Calculations on FePt3Pd3 (space group Cm) with PET-OMat-S (machine-learned potential) yield a formation energy per atom of -0.11 eV/atom.

Calculations on Ag2Cu7Sn3 (space group #156) with PBEsol yield a formation energy per atom of 0.09 eV/atom.

With LDA, we obtain for carbon diselenide (space group #136) (relaxed from P41212) a formation energy per atom of 0.89 eV/atom.

Calculations on Ag4Mg5Tl (space group P4/mmm) with r²SCAN yield a formation energy per atom of -0.18 eV/atom.

Calculations on Pt3Ni3Mg2 (space group Pmmm) with SevenNet-0 (machine-learned potential) yield a formation energy per atom of -0.37 eV/atom.

Calculations on CaIrO3-type magnesium metasilicate with HSE06 (remark: doubtful: it includes the strain energy of another functional's geometry) yield a formation energy per atom of -2.73 eV/atom. Measurements on Mg2Si2O6 (enstatite, Pbca) find a formation enthalpy of -3089.4 kJ/mol, or -3.2019 eV/atom (298 K).

With r²SCAN, we obtain for Sc4PdAu2Ga (space group #166) a formation energy per atom of -0.84 eV/atom.

Calculations on Nb2MoGe2 (space group #127) with AM05 yield a formation energy per atom of -0.36 eV/atom.

Calculations on Sn2Pb11Si (space group R3m) with r²SCAN yield a formation energy per atom of 0.21 eV/atom.

With r²SCAN, we obtain for Bi2S2Se (space group R-3m) (remark: doubtful: it includes the strain energy of another functional's geometry) a formation energy per atom of -0.39 eV/atom.

Calculations on La2Ni4CuSi3 (space group P-4m2) with r²SCAN yield a formation energy per atom of -0.65 eV/atom.

With WC, we obtain for SnC (space group Fm-3m) (remark: doubtful: it includes the strain energy of another functional's geometry) a formation energy per atom of 1.23 eV/atom.

Calculations on Sc5TiZn6 (space group #71) with MACE-MPA-0 (machine-learned potential) yield a formation energy per atom of -0.33 eV/atom.

Calculations on C5H7F2N5 (space group #62) with r2SCAN+D3(BJ)+SOC yield a formation energy per atom of -0.46 eV/atom.

Calculations on Sn3Si3P8 (space group Pm) with HSE06 (remark: doubtful: it includes the strain energy of another functional's geometry) yield a formation energy per atom of 0.13 eV/atom.

With PBEsol, we obtain for InB6Sb7 (space group #146) a formation energy per atom of 0.41 eV/atom.